We ran r²SCAN+rVV10 on orthorhombic TiTaC₂ in Pmmn (+1.5% shear deformation between [001] and [100]) and found that its density of states within about 0.2 eV of the Fermi energy is 0.283 states/eV per atom, its total energy per atom referenced to zero strain is 1.937 meV atom⁻¹ and its shear stress σ_s is 3.866 GPa. We ran DFT-LDA on monoclinic Nb₄AsP₃ in Cm ((001)-plane biaxial strain: +3%, cell clamped out of plane) (remark: doubtful) and found that its density of states within about 0.2 eV of the Fermi energy is 0.170 states/eV per atom and its total energy per atom referenced to zero strain is 37.00 meV atom⁻¹.